hexagonal lanthanum oxide (P-3m1), complex formed by an Y dopant on a La site and an O interstitial (Y_La–O_i), charge -1, spin 1/2, about Cs symmetry by PBEsol on HSE06 geometries (remark: this charge is never the stable one) → total spin population on the La atoms 0.00 electrons, total spin population on the O atoms 0.99 electrons, total spin population on the Y atoms 0.00 electrons